formula, symmetry, case, method, remark, result
amorphous indium gallium zinc oxide with an atomic ratio of In:Ga:Zn = 1:2:1, -, "Ga atom (bonded to 4 O at 1.80 to 1.90 Å), defect-free, quenched sample 4", LAK on r2SCAN geometries, "such values missed their lab check; a learned potential made the glass; the sign means little, as η is near 1", ⁷¹Ga NMR quadrupolar coupling parameter C_Q 18.5 MHz
OH⁻ attack on the germanium model cluster GeH2(GeH3)-H in water with cleavage of the Ge–H bond, -, "3 further explicit waters, etchant at 1 mol/L, direct path with no adduct", ωB97M-V/C-PCM//B3LYP-D4, "this method missed its lab check; no saddle was found, so a constrained structure stands in for it", "Gibbs energy of the first transition state relative to the separated reactants (Ge-O forms, Ge-H breaks and H transfer, 25 °C) 121.9 kJ/mol"
diamond cubic Si, Fd-3m, "Rh on Si's site, charge +1, no free-carrier scattering, 1e20 defects/cm³", r2SCAN + T-matrix and Boltzmann transport, this method missed its lab check on dopants that give free carriers, relative lowering of the 300 K lattice thermal conductivity 54 %; increase in thermal resistivity at 300 K 7.0 m K/kW
Cu6 cluster adsorbed on the bare (100) surface of distorted cubic TaN, -, unreacted with the surface, RPBE, "the same calculation in r2SCAN+rVV10 missed its lab check; a soft, vacancy-free slab, unlike the real crystal; the flat form isn't level", energy of the heaped or upright form less the flat-lying form -0.02 eV
amorphous HfO2 with 6.7 OH per nm², -, "H2 adsorbed on a full inhibitor layer of butylphosphonic acid (bound by BuPO3H2 + OH* → PC4H10O3* + H2O; 3.3 per nm²), 1.19 nm² cell", rev-vdW-DF2//r2SCAN+rVV10, r2SCAN+rVV10 missed its lab check on layers' densities and losses; one patch of a glass that a learned potential made, "molecular E_ads, negative for exothermic adsorption -0.02 eV"
reaction Ni(dmap)2* + H* → Ni(dmap)* + Hdmap* on Ni(111), -, "Hdmap: 1-dimethylamino-2-propanol, dmap: 1-dimethylamino-2-propoxide", RPBE//rev-vdW-DF2, this method puts whole depositions too far uphill, Δ_rE for separately adsorbed species -0.14 eV
α-cristobalite SiO2(101) with 4.9 single silanols per nm², -, "Cl atom (in C3H7Cl2Si; bonded to Si; accepting an H bond from O; one of 2 alike) of the adsorbed product of the step O-H* + Si(nPr)Cl3 → O-Si(nPr)Cl2* + HCl, coverage 0.61 per nm²", r2SCAN+rVV10, the product may have lower forms, Cl-Si bond distance 2.05 angstrom; H···A hydrogen-bond length (accepted from O) 2.46 angstrom; height above the topmost non-hydrogen atom of the adsorbate-free surface 1.5 angstrom
gaseous GeHEt3, -, name: triethylgermane, ωB97X-D3(BJ), -, centre-to-ligand Ge–H distance 1.550 angstrom; centre-to-ligand Ge–C distance 1.958 angstrom; ∠C–Ge–C 110 °; angle subtended at Ge by C and H 109 °
"F adsorbed on clean Ir(111), coverage 3.9 nm⁻²", -, "reaction 1/2 F2(g) → F(surface), 0.76 nm² cell", rev-vdW-DF2//r2SCAN+rVV10, r2SCAN+rVV10 missed its lab check, mean reaction energy between zero coverage and this coverage -2.44 eV; mean differential reaction energy over the coverage step from 1.3 per nm² to this coverage -2.43 eV
amorphous InGaO_x (In/Ga = 3/1), -, hydroxyl's O at interstitial H (charge -1; with two electrons trapped on metals), r2SCAN meta-GGA, such values missed their lab check; a learned potential made the glass; most sites may ionize in a larger cell; some sites aren't minima in HSE06; some sites include a lasting rearrangement of the glass; most sites are probably less stable than at charge +1, "¹⁷O C_Q magnitude (mean of 15 sites) 5.52 MHz; smallest magnitude of C_Q = e²qQ/h for ¹⁷O among 15 sites 1.35 MHz; ¹⁷O NMR quadrupolar coupling magnitude abs(C_Q), highest of 15 sites 7.34 MHz; 1σ scatter of absolute ¹⁷O C_Q values over 15 sites 1.49 MHz; size of the quadrupole coupling C_Q of ¹⁷O (mean over the 6 sites where it's bonded to 2 In) 6.14 MHz; size of the quadrupole coupling C_Q of ¹⁷O (mean over the 5 sites where it's bonded to 3 In) 4.23 MHz"
Co, P63/mmc, "under a constant hydrostatic pressure of 8 GPa, in tension along [2-1-10], other stresses relaxed, stress and strain counted from the hydrostatic state", r2SCAN meta-GGA, -, true stress at 4.1% tensile strain 5.05 GPa; true stress at 4.4% tensile strain 4.63 GPa
HCHO(ads) → CH2(ads) + O(ads) on Si-terminated C54-phase TiSi2(111), -, -, RPBE//rev-vdW-DF2, not checked against measurements, Δ_rE for separately adsorbed species -0.97 eV
MoSi2, I4/mmm, "C11b structure, in compression along [001], other stresses relaxed", r2SCAN meta-GGA, -, "minimum phonon frequency over q-points commensurate with a small supercell at a compressive strain of 12% (excluding acoustic modes at Γ, imaginary given as negative) 5.05 THz; minimum phonon frequency over q-points commensurate with a small supercell at a compressive strain of 16% (excluding acoustic modes at Γ, imaginary given as negative) 2.27 THz"
AlMe3 adsorbed on amorphous Al2O3 with 7.2 OH per nm², -, "coverage 0.90 per nm², reacted: split into AlC2H6 (on O) and CH3 (on Al), 1 Al-C bond opened", ωB97M-V//r2SCAN+rVV10, "not checked against measurements; one small patch, and a learned potential made the glass; counts from the monomer, though the vapour can be largely dimers; the surface is metastable, as it has a lower form; other products may be lower", "reaction energy for chemisorption from the gas, with reaction at the surface (negative = exothermic) -2.05 eV"
the reaction CHOH* → CH* + OH* on Ni/Si-terminated NiSi(010) (axes b < a < c), -, -, RPBE//rev-vdW-DF2, -, activation energy from the adsorbed reactant 0.37 eV
an O vacancy in amorphous Ga-Zn oxide (Ga:Zn = 2:1), -, 168-atom sample no. 2, r2SCAN + transition-state theory, a learned potential made the glass; not checked against measurements, "log₁₀ D_q (cm² s⁻¹), q = +2, at 100 °C -21.3; log₁₀ D_q (cm² s⁻¹), q = +2, at 200 °C -16.6; log₁₀ D_q (cm² s⁻¹), q = +2, at 300 °C -13.6; log₁₀ D_q (cm² s⁻¹), q = +2, at 400 °C -11.5"
amorphous indium gallium zinc oxide with an atomic ratio of In:Ga:Zn = 1:3:2, -, "O atom (bonded to 1 In, 1 Ga and 2 Zn; 3.19 Å from the defect) at interstitial H (charge +1; as a hydroxyl; nearest metals Zn at 2.4 Å, In at 2.5 Å, In at 2.8 Å, Ga at 2.9 Å and Zn at 2.9 Å)", r2SCAN meta-GGA, "such values missed their lab check; a learned potential made the glass; the sign means little, as η is near 1", NQCC C_Q for ¹⁷O -1.95 MHz; quadrupolar asymmetry 0.92
the reaction HBr* → Br* + H* on Mo(110) precovered with 8.0 N per nm², -, 1.12 nm² cell, optB88-vdW//rev-vdW-DF2, "the same calculation in rev-vdW-DF2 missed its lab check on clean surfaces' barriers; the layer rearranges into a higher form than its reference, and a lower one may exist; the barrier may be far too high, as the top wasn't joined to the reactant; no saddle, as the path falls straight to the products", "forward barrier on the proposed reaction coordinate, measured from the adsorbed reactant 0.56 eV; maximum of the proposed path's energy profile (separately adsorbed products set to zero) 1.71 eV"
beta-Si3N4, -, "substitutional phosphorus impurity at the nitrogen site, in its lowest form at each charge", HSE06 hybrid DFT, not checked against measurements, "trace of the relaxation volume tensor for q = +2, E_F at the VBM 12.6 Å^3; relaxation volume for q = +2, E_F at the CBM 17.0 Å^3; strain derivative of the defect formation energy, dE_f/dε, for biaxial tension in the (001) plane, q = +2, E_F at the VBM -595 meV/%; first derivative of the defect formation energy with respect to tensile strain, [100] uniaxial stress, q = +2, Fermi level pinned at the top of the valence band -171 meV/%"
low-density a-InGaZnO4 (ρ = 5.24 g/cm³), -, "Ga atom (bonded to 4 O; 3.59 Å from the defect) at interstitial H (charge -1; as a hydroxyl; nearest metals Zn at 2.4 Å, Zn at 2.4 Å, Ga at 2.6 Å, In at 2.9 Å and In at 3.5 Å)", r2SCAN meta-GGA, "not checked against measurements; a learned potential made the glass; it may ionize in a larger cell; metals trap two of the electrons, and in HSE06 such forms are almost never as stable as charge +1; without the cell's charged background, about 0.2 eV higher per unit of positive charge; with the core hole its sign may differ", "initial-state Ga 1s binding energy relative to the average for gallium in the defect-free film 0.44 eV; Ga 1s binding energy shift without final-state effects, relative to the same atom in the absence of the defect 0.02 eV"
amorphous InGaO_x (In/Ga = 1/5), -, "O atom (bonded to 1 In and 2 Ga; 2.49 Å from the defect) at an O vacancy holding two H (charge 0; as two H on metals; the missing O was bonded to 1 In and 3 Ga; nearest metals Ga at 2.1 Å, Ga at 2.1 Å, In at 2.3 Å, Ga at 2.8 Å and In at 3.5 Å)", r2SCAN meta-GGA, such values missed their lab check; a learned potential made the glass, NQCC C_Q for ¹⁷O 3.54 MHz; quadrupolar asymmetry 0.74
OSG (SiCOH) with one methyl group per Si atom (modeled as Si22C22O33H66), -, "reaction Si-O + HCl → Si-Cl + H-O of one molecule with one Si-O bond, at one 1.64 Å bond picked for a low transition state, with the attacked Si bonded to O at 1.61, O at 1.64, O at 1.64 and C at 1.84 Å, and the leaving O to 2 Si at an angle of 127° to the bond, before the molecule comes", r2SCAN+rVV10, the glass is a bond-switching model, Bader atomic charge Q of the attacked silicon centre 3.15 e; Bader charge of the leaving oxygen -1.64 e
AlN, -, "substitutional phosphorus impurity at the nitrogen site, neutral, averaged over directions", PBEsol (partly with r2SCAN force constants) + T-matrix and Boltzmann transport, the same calculation in r2SCAN missed its lab check, defect concentration for a 10% reduction in lattice thermal conductivity at 300 K 6.6e+18 cm⁻³; defect concentration for a 50% reduction in lattice thermal conductivity at 300 K 1.1e+20 cm⁻³
O2 on Se's site in free-standing monolayer 2H-MoSe2, -, -, HSE06 hybrid DFT, "a lower bound, as the guest's own compounds aren't counted; not checked against measurements", "neutral defect formation energy (Mo-rich, O from O2 gas) -1.66 eV; neutral defect formation energy (Se-rich, O from O2 gas) -0.50 eV"
gas-phase reaction TiCp2HMe → TiCp2 + CH4, -, -, ωB97M(2)//PBE0-D3(BJ), not checked against measurements; the products need a change of spin, one-step activation enthalpy at 298 K 65.2 kJ/mol
aqueous equilibrium [Cu(NH3)2]⁺ + NH3 ⇌ [Cu(NH3)3]⁺, -, -, r2SCAN-D4/SMD//B3LYP-D4 with no outer waters, the same calculation in ωB97M-V/SMD missed its lab check; the method's mean absolute error on like measurements is 8.8 log units, log10 of the complex formation constant at 25 °C 0.0
gas-phase dissociative ionization e⁻ + ScCl3(OMe2) → ScCl3⁺ + Me2O + 2 e⁻, -, -, B2GP-PLYP-D3(BJ)//ωB97X-D3(BJ), not checked against measurements, thermochemical threshold E_th(0 K) 12.54 eV
thermal ALD cycle NbI5 → purge → Si2H6 → purge for NbSi2 on the Si-terminated (10-12) surface of NbSi2, -, "doses: 10 Pa for 2 s then 100 Pa for 10 s, with 5 s purges", a mean-field microkinetic model on optB88-vdW//rev-vdW-DF2 (worse than guessing on published processes), "this model missed its lab check; some by-products' volatility is assumed; saturation is unsure, as dense layers rebuild the surface; a dose's limit may be the assumed depth at some temperatures", "bottom of the ALD process temperature window, scan of 50–400 °C 100 °C"
an O vacancy with added F near the interface of amorphous Al2O3 on amorphous SiO2, -, 1.2 Å into the amorphous Al2O3 from interface 1, r2SCAN meta-GGA, one site in one model; not checked against measurements, "binding energy of F relative to interstitial F at 5.1 Å into the amorphous Al2O3, positive for bound, E_F at the a-Al2O3 CBM -1.33 eV"
Al, Fm-3m, "(111) cleavage through a layer of interstitial H, 29.04 H per nm² or 2 per primitive cell of the plane, neutral cell, cut between atomic planes 2.30 Å apart", r2SCAN+rVV10 on r2SCAN geometries, not checked against measurements; the guests by themselves already part the crystal, ideal work of separation to form two relaxed surfaces -0.147 J/m²
gas-phase ion-pair formation e⁻ + Hdmamp → CH2NMe2⁺ + (CH3)2COH⁻ + e⁻, -, parent molecule: 1-dimethylamino-2-methyl-2-propanol, ωB97M-V//ωB97X-D3(BJ), not checked against measurements, thermochemical threshold E_th(0 K) 8.84 eV
V3CAs, Cmcm, "r2SCAN structure, axes a < c < b", r2SCAN + Boltzmann transport with a constant relaxation time, this method missed its lab check on Hall coefficients for a constant mean free path, "ordinary low-field Hall coefficient R_H for B ∥ a at 295 K (negative for electrons) -2.46 ×10⁻¹⁰ m³/C; low-field Hall coefficient R_0 for H ∥ b at T = 295 K -0.522 ×10⁻¹⁰ m³/C; ordinary weak-field Hall coefficient at 295 K with the field along the c axis (negative for electron-like carriers) -3.13 ×10⁻¹⁰ m³/C; ordinary ⟨R_H⟩ (295 K, B → 0, orientation average) -2.04 ×10⁻¹⁰ m³/C"